Calculated properties

Compound	Case	Functional	Remark	C_Q(⁶⁷Zn) [MHz]	EFG tensor asymmetry
InGaZnO4 quenched into the amorphous state at 3 K ps⁻¹	Zn atom (bonded to 4 O at 1.92 to 2.02 Å), pristine structure from quench run 3	DFT-r2SCAN	such values missed their lab check; a learned potential made the glass	25.6	0.46